Computed values

compound; symmetry; case; functional; remark; energy of formation [eV]
cubic ordered Ga0.875Al0.125Sb; F-43m; neutral Sb vacancy, site 16e at 0.88 0.88 0.88, Sb-rich; r²SCAN+rVV10; ends as Ga on Sb's site beside a vacancy of Ga; 2.86